DFT results

## YBi2O4Br (P4/mmm, tetragonal)
r2SCAN meta-GGA results
magnetic moment per atom: 0.00 μB per atom

## BaSnS2 (P21/c), (010) surface
r2SCAN meta-GGA results
specific surface energy: 0.25 J/m²

## (2 1 3)-oriented Ag2CuSbSe4 surface (I-42m, tetragonal)
r2SCAN+rVV10 results
specific surface energy: 0.43 J/m²

## Hf7As4 (C2/m, monoclinic), He in an interstitial position (He_i)
r2SCAN meta-GGA results
He binding energy (one added atom): -1.81 eV
volume change on inserting one He atom: 4.6 Å³
total magnetic moment of the cell with one extra He atom relative to the pristine cell: -1.1 μ_B